Simulation summary

Task: estimate the HISS result for Mn<sub>Ti</sub> in rutile TiO<sub>2</sub> (net spin 3 μB at charge 0 and 4 μB at charge -1) (remark: depends on the cell's size).
Answer: ΔQ in the one-dimensional configuration coordinate diagram (0/-1) 1.70 amu^½ Å and maximum atomic displacement between charge states 0 and -1 0.17 Å

Task: estimate the HISS result for C on O's site next to La on Hf's site in monoclinic HfO2 [P21/c] (on the O site with 3 Hf neighbours at a mean 2.08 Å, net spin 0 μB at charge +3 and 1 μB at charge +2) (remark: it has rearranged away from the named sites).
Answer: ΔQ in the one-dimensional configuration coordinate diagram (+3/+2) 2.68 amu^½ Å and maximum atomic displacement between charge states +3 and +2 0.20 Å

Q: What does HSE06 give for Au on Si's site next to interstitial C in diamond cubic Si [Fd-3m] (net spin 0 μB at charge -1 and 1 μB at charge -2) (remark: the same atoms are lower as another defect; the spin is unsure; may be a broken-symmetry spin state)?
A: The ΔQ in the one-dimensional configuration coordinate diagram (-1/-2) is 1.37 amu^½ Å and the maximum atomic displacement between charge states -1 and -2 is 0.08 Å.

Task: estimate the HSE06 result for the (H<sub>i</sub>–O<sub>C</sub>) defect complex in 4H-SiC (on the quasi-cubic site of C, net spin 1 μB at charge 0 and 0 μB at charge -1, in a metastable form at charge 0).
Answer: ΔQ in the one-dimensional configuration coordinate diagram (0/-1) 4.38 amu^½ Å and maximum atomic displacement between charge states 0 and -1 0.67 Å